Calculated properties

At the r2SCAN with HSE06 band edges level, B on Al's site in alpha-Al2O3 in R-3c (remark: a charge may not be stable; the host's gap may be too narrow) shows a charge-state transition level (0/−) referenced to the VBM of 7.03 eV, a charge-state transition level (0/−) under the CBM of 1.08 eV, a charge-state transition level (−/2−) referenced to the VBM of 7.16 eV and a charge-state transition level (−/2−) under the CBM of 0.95 eV.
According to r2SCAN molecular dynamics, the recoil ejection of F from the surface of initially bare TiN(100), then modified (N replaced by 3 F: 5.6 per nm²) (kick along the outward normal to the F atom, which has 1 F-Ti bond to the surface and lies 0.02 Å below the highest atom, 0.71 nm² cell at 0 K, one trajectory after a recoil of 8.328 eV) (remark: the fragment may still share charge with the slab where its flight was stopped) has an out-of-plane kinetic energy of the fluorine atom at 54.48 fs of 2.08 eV and an out-of-plane kinetic energy of the fluorine atom at 66.41 fs of 1.88 eV.
According to r2SCAN on HSE06 geometries, Ge on Si's site next to Ge on Si's site in alpha-quartz SiO2 in P3221 (charge -1, spin 1/2, about C1 symmetry, nucleus: Si with 4 O at 1.58 to 1.63 Å, 3.2 Å from the atom with the most spin) (remark: this charge is never the stable one; the isotropic part lacks core polarization) has an isotropic hyperfine interaction with the ²⁹Si nucleus of -21.0 MHz and an A<sub>dip</sub>(²⁹Si) (A∥ = A<sub>iso</sub> + 2A_dip) of -1.02 MHz.
At the a mean-field microkinetic model on RPBE//rev-vdW-DF2 (worse than guessing on published processes) level, thermal ALD of Ru on Ru(0001) from Ru(acac)3, then (CH3)3CNH2 (doses: 10 Pa for 2 s then 100 Pa for 10 s, with 5 s purges, acac: acetylacetonate) (remark: this model missed its lab check; the model has no sink for the precursor's carbon, so any that stays limits growth; no growth of Ru; that may be false, as this functional puts deposition too far uphill) shows a net areal density of Ru atoms added per cycle at 100 °C of 0.00 atoms/nm² and a net areal density of Ru atoms added per cycle at 200 °C of 0.00 atoms/nm².
According to PBEsol, the 180° ferroelectric domain wall on (110) in tetragonal BaTiO<sub>3</sub> (at -0.5% biaxial strain across the polar axis) (remark: the same calculation in r2SCAN+rVV10 missed its lab check) has a domain wall width (2ξ, tanh profile) of 3.2 Å.
At the rev-vdW-DF2 level, Cr_W + H adatom pair in a suspended 2H-WSe<sub>2</sub> monolayer (remark: the same atoms are lower as another defect; its spin or shape changed in this method; not checked against measurements) shows a formation energy when neutral (from bcc Cr, H2 gas and bcc W) of 1.66 eV.
At the r²SCAN level, an O atom (bonded to 1 In and 3 Zn; 2.73 Å from the defect) at interstitial H (charge +1; as a hydroxyl; nearest metals Zn at 2.3 Å, Zn at 2.4 Å, In at 2.4 Å, Zn at 2.4 Å and In at 2.8 Å) in In-Zn-O in the amorphous phase (In:Zn at. ratio 1:2) (remark: not checked against measurements; a learned potential made the glass; without the cell's charged background, about 0.2 eV higher per unit of positive charge; with the core hole its sign may differ) shows an initial-state O 1s binding energy relative to the average for oxygen in the defect-free film of 0.18 eV and a change in the atom's initial-state O 1s binding energy on introducing the defect of 0.13 eV.
At the transition-state theory on ωB97M-V//PBE0-D3(BJ) level, the gas-phase reaction ZnMe(NHMe) → ZnHMe + HN=CH2 (remark: not checked against measurements) shows a log10 of the HPL rate constant k∞ in s⁻¹ at 200 °C of -7.5, a log10 of the HPL rate constant k∞ in s⁻¹ at 300 °C of -4.0 and a log10 of the HPL rate constant k∞ in s⁻¹ at 400 °C of -1.5.
According to harmonic transition-state theory on optB88-vdW//rev-vdW-DF2, cyclo[C(CHCH<sub>3</sub>)CHCHCHCHCH]* → cyclo[C(CHCH<sub>2</sub>)CHCHCHCHCH]* + H* on Mo(321) (remark: the same calculation in rev-vdW-DF2 missed its lab check on barriers) has a decadic logarithm of the forward rate coefficient in s⁻¹ at 200 °C of 9.4, a decadic logarithm of the forward rate coefficient in s⁻¹ at 300 °C of 10.0, a decadic logarithm of the forward rate coefficient in s⁻¹ at 400 °C of 10.4 and a base-10 logarithm of the per-site reverse rate constant in s⁻¹ at 300 °C and unit coverages of 5.7.
At the ωB97M-V//PBE0-D3(BJ) level, the gas-phase reaction TiMe2 → TiMe + Me shows a bond-breaking enthalpy at 298 K of 264.1 kJ mol⁻¹, a Gibbs free energy change of the reaction at 298 K and 1 bar of 226 kJ mol⁻¹, a Gibbs free energy change of the reaction at 500 K and 1 bar of 200 kJ mol⁻¹ and a Gibbs free energy change of the reaction at 700 K and 1 bar of 174 kJ mol⁻¹.
According to r²SCAN, the N-F pair (N<sub>i</sub>–F<sub>O</sub>) in monoclinic HfO<sub>2</sub> (in its lowest form at each charge) (remark: the pair may not be bound; not checked against measurements) has a defect relaxation volume in charge state +3 at E<sub>F</sub> = E<sub>VBM</sub> of 5.7 Å³ and a defect relaxation volume in charge state +3 at E<sub>F</sub> = E<sub>CBM</sub> of 8.3 Å³.
At the rev-vdW-DF2 level, RhO(CH<sub>2</sub>CHCHCH<sub>2</sub>) adsorbed on the Rh (111) facet shows a nearest-neighbour distance from adsorbate Rh to surface Rh of 2.58 Å, a d<sub>min</sub>(C–Rh), adsorbate C to surface Rh of 2.17 Å, a d<sub>min</sub>(O–Rh), adsorbate O to surface Rh of 2.00 Å, a maximum C-C bond length within the adsorbate of 1.47 Å, a r<sub>max</sub>(Rh–C), adsorbate-internal bonds of 2.14 Å and an intramolecular Rh–O bond length of the adsorbed species of 1.98 Å.
At the RPBE//rev-vdW-DF2 level, CNH<sub>2</sub>(a) → CNH(a) + H(a) on the Cu(111) facet (remark: not checked against measurements) shows a reaction energy for separately adsorbed reactants and products of 0.10 eV.
At the DD-PBE0 on HSE06 geometries level, Ni on Si's site in 4H-SiC in P63mc (4H polytype, charge +1, spin 1/2, on the hexagonal site of Si, about Cs symmetry, nucleus: C with 4 Si at 1.88 to 1.89 Å, 4.75 Å from the atom with the most spin) shows a ¹³C isotropic hyperfine parameter a<sub>iso</sub> of 8.15 MHz, a b(¹³C) (where A∥ = a + 2b) of 2.30 MHz and an integrated spin magnetization in the atom's Voronoi volume of 0.020 electrons.
At the rev-vdW-DF2 level, the band of the torsion of NH2 bonded to Mo (one mode per cell) at the reacting site after the step N-MoCl4* + NH3 → N-MoCl3(NH2)* + HCl (earlier: MoCl5 binds at N-H and loses Cl as HCl; one surface proton had also moved) on β-Si<sub>3</sub>N<sub>4</sub>(0001) surface terminated with 6.0 NH<sub>2</sub> and 6.0 NH per nm² (1.5 nm² cell) (remark: such values missed their lab check in r2SCAN+rVV10; the product may have lower forms; less sure, as it couples to atoms that were held) shows a harmonic vibrational wavenumber ν̃ of 514 cm⁻¹.
At the transition-state theory on optB88-vdW//r2SCAN+rVV10 (no better than guessing on published processes) level, the initial uptake of MoCl5 after the inhibitor (dimethylamino)trimethylsilane (100 Pa; a full layer wherever it stays) on clean (111) surface of platinum in comparison with amorphous SiO<sub>2</sub> bearing 4.1 OH per square nanometer (precursor at 10 Pa) (remark: r2SCAN+rVV10 missed its lab check on sticking probabilities; first steps on ideal surfaces, not a film's selectivity; one patch of a glass that a learned potential made; the limits are for a further step that takes 1 s or no time; the slab has a lower form; this approach missed its lab check on selectivity; uptake on Pt(111) is rough) shows a lower limit of log_10[R<sub>uptake</sub>(Pt(111))/R<sub>uptake</sub>(SiO<sub>2</sub>)] at 250 °C of 11.2 and an upper limit of log10 of the uptake rate on Pt(111) over that on SiO<sub>2</sub> at 250 °C of 13.7.